DFT results

crystal  functional  remark  closest Co(ads)–Si(surf) contact [Å]  shortest cobalt-cobalt bond from adsorbate to surface [Å]  closest C(ads)–Si(surf) contact [Å]  closest N(ads)–Si(surf) contact [Å]  closest Cl(ads)–Co(surf) contact [Å]  length of the longest C-N bond within the adsorbed species [Å]
Co(CH3N(CH2)CH2CH2N(CH3)CH3)Cl2 fragment on the cobalt/Si-terminated CoSi2(110) surface  rev-vdW-DF2  some starts fell apart, so it may be short-lived  2.17  2.49  1.94  2.10  2.29  1.49